## Sr2GdAlO5 in Fmmm
r2SCAN results
maximum on-site magnetic moment: 6.86 μ_B
magnetization: 0.00 T
FM stabilisation energy against the most favourable competing order: -1 meV per magnetic atom

## tetragonal YThV₂Si₂ in P4mm
r2SCAN results
maximum on-site magnetic moment: 0.20 μ_B
magnetization: 0.00 T
modulus of the electron spin polarization P(EF): 0.0 %
FM stabilisation energy against the most favourable competing order: -5.4 meV per magnetic atom